DFT results

Q: What does DFT (r2SCAN) give for MgBeSi in P6₃/mmc?
A: The shear modulus is 51 GPa and the Young's modulus is 125 GPa.

Q: What does DFT (r2SCAN) give for CrMoN₄ in Pmmn?
A: The shear modulus is 224 GPa and the Young's modulus is 551 GPa.

Q: What does DFT (r2SCAN) give for KBa₃Ti₂Nb₂O₁₂ in P4̄m2?
A: The shear modulus is 111 GPa and the Young's modulus is 275 GPa.

Q: What does DFT (r2SCAN) give for Zr₃SiC₂ in P6₃/mmc?
A: The shear modulus is 121 GPa and the Young's modulus is 296 GPa.

Task: estimate the DFT (r2SCAN) result for Ag₂PbTe₂ in P3̄m1.
Answer: shear modulus 12 GPa and Young's modulus 33 GPa

Q: What does DFT (r2SCAN) give for chalcopyrite AgFeSe₂ in I4̄2d?
A: The shear modulus is 13 GPa and the Young's modulus is 37 GPa.

Q: What does DFT (r2SCAN) give for ScZr₂ in R3̄m?
A: The shear modulus is 37 GPa and the Young's modulus is 97 GPa.

Task: estimate the DFT (r2SCAN) result for Ti3O5 in C2/m.
Answer: shear modulus 96 GPa and Young's modulus 247 GPa

Q: What does DFT (r2SCAN) give for LiBe2AlS4 in I-4?
A: The shear modulus is 43 GPa and the Young's modulus is 109 GPa.

Q: What does DFT (PBEsol) give for YbTc₂ in P6₃/mmc?
A: The shear modulus is 37 GPa and the Young's modulus is 104 GPa.

Q: What does r2SCAN+rVV10 give for Mn₂Ga₂S₅ in P3̄m1?
A: The shear modulus is 26 GPa and the Young's modulus is 65 GPa.

Q: What does DFT (r2SCAN) give for LuBi₃O₆ in Ia3̄?
A: The shear modulus is 11 GPa and the Young's modulus is 31 GPa.